Simulation summary

an O vacancy with added NH near the interface of amorphous SiO2 on amorphous InGaZnO4, 6.4 Å into the amorphous InGaZnO4 from interface 1 by HSE06 (remark: one site in one model; a metastable level; the glass itself may hold the carrier; the passivant doesn't stay bonded at the defect; a nearby site is lower; a lower state of another sort isn't counted; includes a wider rearrangement of the stack; an unsure charge correction; this method missed its lab check) => transition level above valence band of amorphous InGaZnO4 (+6/+5) 1.75 eV